Calculated properties

| Compound | Space group | Case | Theory | Remark | Result | measured |
|---|---|---|---|---|---|---|
| ZrTiSi<sub>4</sub> | F222, No. 22 | neutral B in an interstitial position (B<sub>i</sub>), periodic cell with 36 atoms | DFT-PBEsol | - | density of states within about 0.4 eV of the Fermi energy 0.288 states/eV per atom | - |
| RuCoGeSi | P2<sub>1</sub>, No. 4 | (100) facet, 4.6 Å thick | DFT (r2SCAN) | doubtful: it includes the strain energy of another functional's geometry | γ<sub>surf</sub> 2.11 J/m² | - |
| palladium thiophosphate | P-3m1, No. 164 | 2D sheet, 2L | HSE06@PBE | - | ionisation energy 7.22 eV | - |
| ZrTi<sub>4</sub>N<sub>5</sub> | Immm, No. 71 | (001) facet, 22.7 Å thick | DFT-PBEsol | - | density of states within about 0.2 eV of the Fermi energy 0.433 states/eV per atom | - |
| In<sub>4</sub>GaAlN<sub>6</sub> | P3m1, No. 156 | neutral missing N atom (v<sub>N</sub>) (site 4 of 6), periodic cell with 36 atoms | DFT (LDA) | doubtful: the result may have an error that comes from the set-up or the analysis | mean outward relaxation of the nearest neighbours around the defect 0.165 Å | - |
| MgCdHg<sub>3</sub>S<sub>5</sub> | Imm2, No. 44 | (100) facet, 4.1 Å thick | DFT-PBE | - | CBM depth below vacuum 4.14 eV | - |
| MgSb2 | P21/m | (001) surface, 8.4 Å film | DFT-PBE | - | work function φ 3.67 eV | - |
| vanadium aluminum carbide MAX phase | - | (11-20) facet, 7.2 Å thick | SCAN | doubtful: it includes the strain energy of another functional's geometry | γ<sub>surf</sub> 3.03 J/m² | - |
| Cd<sub>4</sub>SeS<sub>3</sub> | P-43m, No. 215 | - | PBE+D3 | - | Debye temperature (elastic) 198.2 K | - |
| Ag<sub>5</sub>Pb<sub>2</sub>O<sub>6</sub> | P-31m, No. 162 | - | DFT (r2SCAN) | - | unit-cell edge length a 5.946 Å; cell parameter along the c axis 6.468 Å | a = 5.932, c = 6.41 Å |
| Fe<sub>2</sub>Ni | P-3m1, No. 164 | (10-11) facet, 4.0 Å thick | DFT-PBEsol | - | γ<sub>surf</sub> 2.37 J/m² | - |
| MoReS<sub>4</sub> | Cm, No. 8 | - | rVV10 | doubtful: it includes the strain energy of another functional's geometry | formation enthalpy -0.66 eV/atom | - |